Computed values

r²SCAN predicts that Hf4CoIr3Sb4 in #215 (+1.5% strain applied along the [111] axis) has a volume of 20.3 Å³ per atom.
PBEsol predicts that Bi2CoAlO6 in #146 has a volume of 10.9 Å³ per atom.